Computed values

* α-cristobalite SiO2(101) surface with 4.9 single silanol groups per nm², band of the symmetric Ru-C stretch of C bonded to O and Ru (mixed with the skeletal bend at CH bonded to two C and Ru; skeletal bend at C bonded to O and Ru; one mode per cell) at the reacting site after the step Ru(chd)(CO)3 → Ru(chd)(CO)2* + CO (chd = 1,3-cyclohexadiene), simulation cell of 1.6 nm²: GGA-PBEsol (remark: such values missed their lab check in r2SCAN+rVV10; the product may have lower forms) ν̃_harm 510 cm-1
* Ge(100)-2×1 saturated with one OH and one H per dimer (OH groups aligned on one side of the row), band of the symmetric N-C stretch of CH3 bonded to N (3 modes per cell) at the reacting site after the step O-H* + Hf(NMe2)4 → O-Hf(NMe2)3* + HNMe2, simulation cell of 1.3 nm²: r2SCAN+rVV10 (remark: the product may have lower forms) intensity-weighted band center in the harmonic approximation 959 cm-1, harmonic wavenumber after deuteration (H → D) 829 cm-1
* unmodified NiAl (110) surface, ordered monolayer of the carboxylic acid C12H25NO2 (R-COOH → RCOO* + ½ H2, R = 11-aminoundecyl): r2SCAN+rVV10 on rev-vdW-DF2 geometries (remark: not checked against measurements; a small difference, which magnifies errors) differential reaction energy per molecule from 3.46 to 4.33 molecules/nm² (negative = favorable) -3.1 eV
* alpha-Al2O3 (R-3c), interstitial N, net spin 1 μB at charge 0 and 0 μB at charge -1, in a metastable form at charge -1: HISS (remark: this method missed its lab check) acceptor ionization energy (−1/0) 4.53 eV, (−1/0) defect level below the bottom of the conduction band 4.92 eV
* V_O defect in amorphous In-Sn oxide, In/Sn = 1/1: HSE (remark: a learned potential made the glass; not checked against measurements; the RPA puts such levels lower in energy; some of its traps are shallow in r2SCAN, and may ionise in a larger cell) standard deviation over sites of the Fermi level at which charge states +2 and 0 have equal formation energy 0.37 eV, σ of ε(+2/0) over sites, after any downhill hop at each charge 0.23 eV, standard deviation among sites of the +2/0 charge transition level, both charge states confined to one site 0.27 eV
* aluminum arsenide (F-43m, #216), under uniaxial tension along [210], all other stress components relaxed: HSE06 on r2SCAN geometries (remark: on a coarse k-mesh that may miss the band edges) band gap at the r2SCAN maximum stress 0.14 eV
* fifth intermediate in the aqueous cleavage of the Si-N bond of Si(NH2)2(OH)-NHSiH3 (a cluster model of silicon nitride) by water, 6 further explicit waters, in pure water, associative path; at this point: adduct: ωB97M-V/SMD//B3LYP-D4 Si–N(leaving group) Wiberg bond index 0.40, IAO atomic charge at the Si centre 1.75 e, charge of the departing N atom in the intrinsic atomic orbital basis -0.93 e
* HF-covered buckled-dimer Si0.5Ge0.5(100)-p(2×2) (6.5 HF per nm², starting from the bare surface), reaction HF(g) → HF(surface, split or whole), cell area 1.23 nm²: r2SCAN+rVV10 (remark: this method missed its lab check on metals; a rebuilt layer, which a real surface needn't reach; one random arrangement of the alloy) coverage-averaged reaction energy, 0 → this coverage -2.21 eV, mean energy of reaction for raising the coverage from 4.9 per nm² to this value -1.60 eV
* 3C-silicon carbide (F-43m, #216), Mg substitutional on C, 1×10²⁰ defects per cm³, +1 charge state, spin 1/2, Mg relaxed to an interstitial-like position next to its vacated site, excluding scattering by free carriers: HSE06 (partly with r2SCAN force constants) + T-matrix and Boltzmann transport (remark: the same calculation in r2SCAN missed its lab check on dopants that give free carriers; the defect's scattering is probably a little low; leaves out scattering by the defect's spin or reorientation; rough, as its electronic state depends on the k-points) mean defect scattering rate of 2 THz phonons 1.7 ns⁻¹, mean defect scattering rate of 3 THz phonons 33 ns⁻¹, mean defect scattering rate of 4 THz phonons 210 ns⁻¹, mean defect scattering rate of 6 THz phonons 250 ns⁻¹, mean defect scattering rate of 8 THz phonons 210 ns⁻¹, mean defect scattering rate of 12 THz phonons 190 ns⁻¹
* the aqueous oxidation of the Si-P bond of SiH2(OH)-PH2 (a cluster model of phosphorus-doped silicon) by H2O2 with NH3, 3 further explicit waters, etchant at 1 mol/L, its parts already together, multistep oxidation: PBE0-D3(BJ)/SMD//B3LYP-D4 (remark: this method missed its lab check; the change with temperature is unreliable) log10 of the per-bond transition state theory rate in s⁻¹ at 80 °C with 1 M preformed etchant complex 3.6
* H interstitial defect near the HfO2–GaN(0001) interface, depth 1.3 Å in amorphous HfO2 from interface 1 (Ga-polar (0001) GaN/a-HfO2), q = +1: bonded to 1 O, q = -1: bonded to 2 Hf: HISS (remark: one site in one model; includes a wider rearrangement of the stack; not converged with the cell's size; the same calculation in HSE06 missed its lab check) energy of the +1/-1 transition level relative to the valence-band edge of GaN 3.43 eV
* zincblende gallium arsenide, Ga-on-As antisite defect complexed with a H interstitial, most favourable atomic arrangement for each defect charge: DD-r2SCAN lowest principal value of the force dipole tensor at defect charge q = 0 (positive when it dilates the crystal) 0.8 eV, intermediate principal elastic dipole component, charge 0 (sign convention: positive = expansive) 7.5 eV, largest principal value of the elastic dipole tensor in charge state 0 (positive for lattice expansion) 7.7 eV
* barrier-top structure of the gas-phase ligand exchange MoBr4 + SiH3N(CH3)2 → Mo(N(CH3)2)Br3 + SiH3Br, on the S = 1 surface: ωB97X-D3(BJ) forming Si–Br bond length 2.31 Å, Mayer bond order between the bond-forming Si and Br atoms 0.86
* Si-C oxidation in SiF3-CH2SiH3 (SiC or SiCO cluster model) by H2O2, aqueous, with 3 extra water molecules treated explicitly, 1 mol L⁻¹ etchant, oxidation via a multistep mechanism: PBE0-D3(BJ)/SMD//B3LYP-D4 (remark: this method missed its lab check) activation free energy at 25 °C (largest rise from the reactants or any earlier minimum) 115.4 kJ mol⁻¹, log10 of the per-bond transition state theory rate in s⁻¹ at 25 °C in 1 M etchant -7.4
* TaN (P-62m), dissolved Be, rich limits set by the pure elements or spontaneous vacancies, ignoring other compounds: PBEsol on r2SCAN geometries (remark: the same calculation in r2SCAN missed its lab check; may not be converged with the cell's size; this route is in doubt) equilibrium activation energy Q for diffusion via Ta vacancies in the Ta-rich limit, measured from its lowest-energy site 6.99 eV, Q (V_Ta mechanism, equilibrium, N-rich, from the most stable site) 4.30 eV
* near-interfacial V_O (F added) in GeO2/Ge(001), in the amorphous GeO2, 0.4 Å away from interface 1: HSE (remark: one site in one model) net spin magnetic moment in charge state 0 1 Bohr magnetons, length of the shortest bond formed by the F atom, with Ge, charge state 0 1.772 Å, IAO charge of the F atom, charge state 0 -0.54 e, max. Hirshfeld spin per atom (Ge, q = 0) 0.44 Bohr magnetons
* protolytic elimination of H2 from RhH(CO)4 + PH3 to form Rh(PH2)(CO)4 in the gas phase: ωB97M-V//ωB97X-D3(BJ) (remark: this method missed its lab check on transition metals' reaction enthalpies) Δ_rH(298 K) 9.4 kJ mol⁻¹, Δ_rG(100 °C, 1 bar) 18.4 kJ mol⁻¹, Δ_rG(200 °C, 1 bar) 20.7 kJ mol⁻¹, Δ_rG(300 °C, 1 bar) 22.6 kJ mol⁻¹, Δ_rG(400 °C, 1 bar) 24.4 kJ mol⁻¹
* gallium interstitial in hydrogenated SiCN glass, 21 at.% hydrogen, charge +2, Fermi level at the gap centre, ⟨lowest-energy site⟩ averaged over the simulation cells: DD-PBE0 on r2SCAN geometries (remark: not checked against measurements; the glass is a bond-switching model; the guest binds to a flaw of the glass in some cells; the glass settled further in some cells) E_sol vs. isolated Ga atom -0.94 eV
* sinoite (disilicon dinitride oxide), Al substitutional on Si complexed with a N-on-O antisite defect, charge 0, spin 1, about C1 symmetry, nucleus: N with 1 Si at 1.75 Å and 1 Al at 1.88 Å, part of the defect and with the most spin: r2SCAN on HSE06 geometries ¹⁴N NQCC -4.77 MHz, net unpaired spin inside the atomic Voronoi polyhedron 1.578 electrons
* O interstitial in 1:4:1 (In:Ga:Zn) amorphous In-Ga-Zn oxide, at a site where it rests at charge 0 as a peroxide ion, with O bonded to Ga at 2.06 Å, In at 2.26 Å, Zn at 2.29 Å, and O bonded to Ga at 1.97 Å, In at 2.17 Å, Fermi level at the conduction band minimum, against ½O2: r²SCAN (remark: a learned potential made the glass; not checked against measurements, and a related check on crystals missed; one site in one model) formation energy of the defect in the -2 charge state -1.03 eV
* amorphous In-Ga oxide (In:Ga = 1:2), In atom (bonded to 5 O; 3.80 Å from the defect) at an O vacancy (charge +2; the missing O was bonded to 1 In and 2 Ga; nearest metals Ga at 2.4 Å, In at 2.5 Å, Ga at 2.5 Å, In at 3.1 Å and Ga at 3.6 Å): r²SCAN (remark: such values missed their lab check, which had only other elements; a learned potential made the glass; includes a lasting rearrangement of the glass) ¹¹⁵In nuclear quadrupole coupling constant (C_Q) -120 MHz, asymmetry η_Q of the quadrupole coupling tensor 0.18
* diamond cubic Si (Fd-3m), Ge on Si's site next to interstitial Cu, net spin 0 μB at charge +1 and 1 μB at charge 0: r²SCAN (remark: depends on the cell's size; this method missed its lab check) (0/+1) defect level above the top of the valence band 0.67 eV, donor ionization energy (0/+1) 0.11 eV
* monoclinic ZrO2 (P21/c), Au on Zr's site, charge 0, spin 1/2, about C1 symmetry, nucleus: Zr with 7 O at 2.05 to 2.29 Å, 2.12 Å from the atom with the most spin: r2SCAN on HSE06 geometries (remark: this charge is never the stable one) C_Q(⁹¹Zr) -16.8 MHz, net unpaired spin inside the atomic Voronoi polyhedron -0.009 electrons
* bare rutile-phase TiO2 (110) substrate, surface Ti atom (bonded to 5 O, and to N of the adsorbate; 1.0 Å below the adsorbate-free surface's top heavy atom) beside the adsorbed product of the step NH3 → NH2* + H* (NH3 dissociates at a bond to H), surface concentration Γ = 0.87 nm⁻²: HSE06 ΔSCF on r2SCAN+rVV10 geometries (remark: its calibration, in a metal, may not carry over; the product may have lower forms; less sure, as electrons probably drifted into a level that the hole pulls down; less sure for a transition metal in a compound) Ti 2p3/2 BE (vs. E_vac of the adsorbate-free surface, one-point calibration to experiment) 464.06 eV